Computed values

Within SevenNet-l3i5 (machine-learned potential), the (100) surface of Pb4SnSe5 (I4/mmm) (slab thickness = 4.3 Å) is found to have an E_surf of 0.2 J/m2. The (110) surface of copper (slab thickness = 8.8 Å) was studied in DFT-PBEsol, where its E_surf equals 1.9 J/m2. Experiment gives Cu (Fm-3m) a mean surface energy of 1.67 J/m² (near melting point). The (110) surface of LiPd2Sb (Fm-3m) (slab thickness = 4.5 Å) was studied in DFT-PBE, where its E_surf equals 0.6 J/m2. Within DFT-PBE, the (11-20) surface of Si2CGe (R3m) (slab thickness = 5.3 Å) is found to have an E_surf of 1.2 J/m2. Within DFT-PBEsol, the (010) surface of La2GaAl2As (Imm2) (slab thickness = 8.7 Å) is found to have an E_surf of 1.1 J/m2. Within PET-OMat-S (machine-learned potential), the (010) surface of Ti2CoCu (P21/m) (slab thickness = 7.5 Å) is found to have an E_surf of 2.1 J/m2. Within DFT-PBE, the (10-10) surface of Sn2PbS3 (P-3m1) (slab thickness = 3.6 Å) is found to have an E_surf of 0.3 J/m2. Within DFT-PBEsol, the (110) surface of L10 NiPt (P4/mmm) (slab thickness = 15.4 Å) (remark: doubtful: it includes the strain energy of another functional's geometry) is found to have an E_surf of 2.4 J/m2.